First-principles data

Calculations on Cs5CuAs2 [R-3m] with PET-OMat-S+D3(BJ) (machine-learned potential) yield a shear modulus (Hill average) of 8.79 GPa, a Young's modulus (Hill average) of 22.32 GPa, an elastic constant C11 of 29.13 GPa, an elastic constant C12 of 14.42 GPa, an elastic constant C13 of 4.52 GPa and an elastic constant C33 of 39.90 GPa. Calculations on Ni substituting for P in Ag3PSe4 [Pmn21] (1 in 4) with HSE06 (remark: doubtful: it includes the strain energy of another functional's geometry) yield a substitution energy of 1.90 eV. Calculations on Ge4SeTe2S [Cm] with rVV10 yield a volume of 26.8 Å³/atom. With r²SCAN-L, we obtain for a neutral aluminum-on-rhodium antisite defect (Al(Rh)) in Ca₂RhAl₃ [No. 194] (supercell size: 36 atoms) a density of states within about 0.4 eV of the Fermi level of 0.458 states/eV per atom. Calculations on Hf₃ZrC₂Sn₂ [No. 156] with PBEsol yield a formation energy of -0.86 eV/atom. With r²SCAN, we obtain for CsKNa₂Te₂ (10-10) [No. 164] (4.6 Å thick) an ionization potential of 3.22 eV. Calculations on a neutral titanium vacancy defect (Vac(Ti)) (site 4 of 5) in Ti₁₂NiAl₃ [No. 123] (supercell size: 32 atoms) with HSE06 yield a density of states within about 0.4 eV of the Fermi level of 0.862 states/eV per atom. With SevenNet-0 (machine-learned potential), we obtain for I substituting for Te (site 2 of 7) in Ge2Sb4SeTe7 [Pm] (1 in 14) (remark: doubtful: it includes the strain energy of another functional's geometry) a substitution energy of -0.39 eV. With rVV10, we obtain for a two-dimensional structure of MgTeMoO₆ [No. 18] (1-layer) (remark: doubtful) a hole mass (harmonic mean over directions) of 3.468 m_e. With TASK, we obtain for a two-dimensional structure of Ca₂SCl₂ [No. 166] (layer count 2) a calculated smallest direct gap of 5.754 eV. With r²SCAN, we obtain for Ti₂Nb₂CN₃ (110) [No. 99] (6.5 Å thick) a density of states within about 0.2 eV of the Fermi level of 0.417 states/eV per atom. Calculations on a two-dimensional structure of SnBiSbTe₄ [No. 10] (layer count 2) with r²SCAN+rVV10 yield a mean distance to the nearest neighbour of 3.054 Å, a height between the outermost atoms of 25.25 Å and a mean spacing of the layers of 14.10 Å. Calculations on Sn₂Ge₃SSe₄ [No. 8] with PBEsol yield a calculated gap between filled and empty levels of 0.150 eV. Calculations on HfPtSi₂ [No. 31] with PET-OMat-S (machine-learned potential) yield a shear modulus (Hill average) of 49.89 GPa, a Young's modulus (Hill average) of 135.4 GPa, a Poisson's ratio (Hill average) of 0.357, a longitudinal speed of sound in a polycrystal of 4.444 km/s, a transverse speed of sound in a polycrystal of 2.093 km/s and an elastic Debye temperature of 280.3 K. With optB86b-vdW, we obtain for an oxygen-on-fluorine substitution (O(F)) in SrHF [No. 129] (sublattice concentration 1/8) (remark: doubtful: the moment doesn't fit the electron count, so bands are partly filled on this k-mesh) a calculated widest gap near the Fermi level of 2.768 eV and a calculated gap between filled and empty levels of 0.000 eV. With HSE06, we obtain for PbSiGe2 [Amm2] a density of states within about 0.4 eV of the Fermi level of 0.049 states/eV per atom. With r²SCAN, we obtain for Bi substituting for Sb in Cu3SbTe4 [Pmn21] (1 in 4) a lattice constant a of 8.565 Å, a lattice constant b of 7.368 Å, a lattice constant c of 7.106 Å, a mean distance from the doped site to its 4 nearest neighbours of 2.972 Å and a change in volume per atom of 0.650 %. Calculations on TaPd₂ (001) [No. 139] (4.2 Å thick) with optB88-vdW yield a surface energy of 2.20 J/m2. With PET-OMat-S (machine-learned potential), we obtain for LaPtAs (11-20) [No. 187] (8.7 Å thick) a surface energy of 1.07 J/m2. With r²SCAN, we obtain for InAl₅N₅P [No. 8] a lattice constant a of 12.10 Å, a lattice constant b of 3.272 Å and a lattice constant c of 7.893 Å. With HSE12, we obtain for a (001) surface slab of Au₃Ga₂Al (t_film ≈ 10 Å, surface ∥ parent {001}_tet, Cu replacing the outermost Au) a calculated band gap of 0.00 eV. With PET-OMAD-S (machine-learned potential), we obtain for Zr₂Pt₁₂CuAg [No. 139] a shear modulus (Hill average) of 86.31 GPa, a Young's modulus (Hill average) of 229.9 GPa, a highest zone-centre vibration of the computed cell of 203.1 cm⁻¹, an energy of mixing from ZrPt6Cu and ZrPt6Ag in the P4/mmm structure of 3.757 meV/atom, a Poisson's ratio (Hill average) of 0.332 and a longitudinal speed of sound in a polycrystal of 4.334 km/s. With HSE06, we obtain for CdAs₂ (001) [No. 92] (10.3 Å thick) an ionization potential of 4.90 eV. With vdW-DF3-opt2, we obtain for the (010) surface of La3Ru2Cu4 [C2/m] (6.3 Å film) a calculated band gap of 0.00 eV.